First-principles data

Ta$_4$MoAs$_4$ (I4/m)
functional: DFT-r2SCAN
plasma frequency: 2.71 eV
rms Fermi velocity: 4.15 ×10⁵ m/s
resistivity times mean free path: 30.2 ×10⁻¹⁶ Ω m²
lowest plasma frequency: 2.52 eV
highest plasma frequency: 2.80 eV
resistivity times mean free path along best axis: 28.7 ×10⁻¹⁶ Ω m²

ScPd$_8$ (I4/mmm)
functional: DFT-r2SCAN
volume: 15.2 Å³ per atom

Rb$_2$Pt$_3$NpO$_{12}$ (R-3m)
functional: DFT-r2SCAN
volume: 15.1 Å³ per atom

La2Pt6AlB (I4mm)
functional: DFT-r2SCAN
calculated band gap with spin-orbit coupling: 0.00 eV